compound	symmetry	case	method	result
HfFeNi6	P4/mmm	-	PBEsol	unit-cell edge length a 5.099 Å; c-axis length 3.553 Å; density ρ 10.54 g/cc; average nearest-neighbor distance 2.479 Å; min. Hf–1NN distance 2.549 Å; longest center-to-vertex distance in the Hf coordination polyhedron 2.588 Å
GaSb2Se	R3m, #160	-	r²SCAN+D3(BJ)	unit-cell edge length a 3.944 Å; c-axis length 23.61 Å; density ρ 6.142 g/cc; average nearest-neighbor distance 2.704 Å; min. Ga–1NN distance 2.559 Å; longest center-to-vertex distance in the Ga coordination polyhedron 2.559 Å
Ag2Sb2SeS5	Cm, #8	pressure: 3 GPa	r²SCAN	unit-cell edge length a 13.98 Å; b 3.768 Å; c-axis length 9.418 Å; density ρ 5.006 g/cc; average nearest-neighbor distance 2.478 Å
AuGe4BiSb4	P2	at 3 GPa	PBEsol	unit-cell edge length a 6.287 Å; b 6.265 Å; c-axis length 6.312 Å; density ρ 8.507 g/cc; average nearest-neighbor distance 2.721 Å
BaHgAsF	P4/nmm, #129	pressure: 4.5 GPa	r²SCAN	unit-cell edge length a 4.416 Å; density ρ 8.277 g/cc; average nearest-neighbor distance 2.697 Å; min. Ba–1NN distance 2.612 Å; longest center-to-vertex distance in the Ba coordination polyhedron 2.612 Å; (V − V0)/V0 -7.483 %
Ni2Co7	Immm, #71	+1% isotropic strain within the (100) plane	PBEsol	unit-cell edge length a 2.431 Å; b 3.506 Å; c-axis length 22.28 Å; density ρ 9.268 g/cc; average nearest-neighbor distance 2.431 Å; min. Co–1NN distance 2.431 Å
Ta2Cr	I4/mmm	-0.5% uniaxial strain along [110]	r²SCAN	unit-cell edge length a 3.121 Å; c-axis length 9.735 Å; density ρ 14.49 g/cc; average nearest-neighbor distance 2.662 Å; min. Ta–1NN distance 2.662 Å; longest center-to-vertex distance in the Ta coordination polyhedron 3.365 Å
Au3Ag	Pmm2, #25	-	r²SCAN	unit-cell edge length a 2.876 Å; b 4.830 Å; c-axis length 5.040 Å; density ρ 16.58 g/cc; average nearest-neighbor distance 2.876 Å